Calculated properties

Formula & Space group & Case & Theory & Remark & Result \\
\hline
La2STe2 & Cmc21 & Sb substituting for Te (10-fold site), 1 in 12 & RS-DDH & - & computed largest E$_{g}$ near the Fermi energy 0.970 eV; computed ε(lowest unoccupied) − ε(highest occupied) 0.970 eV; total magnetization of the cell 1 μB; largest local magnetic moment (spin contribution) 0.436 μB \\
Ta5Mo & P-3m1 & W substituting for Mo, 1 in 6 & HSE06 & - & ΔE$_{sub}$ 0.18 eV \\
AlFe$_{2}$Mn & I4/mmm, #139 & - & PBEsol+DMFT & - & largest lasting magnetic moment of any d shell in the paramagnetic regime 2.318 μB; maximum equal-time d-shell moment 2.784 μB \\
Co$_{3}$MoW$_{2}$(110) surface & Pmm2, #25 & 6.4 Å thick film & PBEsol & - & electronic density of states near the Fermi level (within about 0.2 eV) 1.323 states/eV per atom \\
CuSc$_{2}$Mg$_{2}$(110) surface & I4/mmm, #139 & 4.6 Å thick film & r2SCAN & - & WF 3.42 eV \\
InSbSe3 & P3m1 & sheet, 2 layers & r2SCAN+D3(BJ) & - & energy of cleavage 0.35 J m-2 \\
A15 Cr3Pt & Pm-3n & - & HISS & - & electronic density of states near the Fermi level (within about 0.4 eV) 1.037 states/eV per atom \\
Si$_{13}$C & Imm2, #44 & neutral C-on-Si antisite defect (site 3 of 7), 28-atom supercell, C-rich conditions & LDA & doubtful: it includes the strain energy of another functional's geometry & E$_{f}$ 2.34 eV \\